Computed values

Crystal	Space group	Method	Calculated energy gap [eV]
Li₂Pd₂PtO₇	C2/m	DD-r²SCANH with spin-orbit coupling	2.54
rubidium tantalate (RbTaO₃)	P4mm	HSE	3.90
Sn3Ge2O10	P42/mnm	r²SCAN	1.73
BeCdP₂Se	P2₁/c	GGA-PBE	0.00